DFT results

* ZnCdPd2 [#139]: DFT-PBEsol resistivity of a square wire of width 8 nm at room temperature 12.2 μΩ cm
* PtRuScLu [#216]: DFT-PBEsol resistivity of a square wire of width 8 nm at room temperature 19.9 μΩ cm
* ZnBePd2 [#123]: DFT-PBEsol resistivity of a square wire of width 8 nm at room temperature 13.2 μΩ cm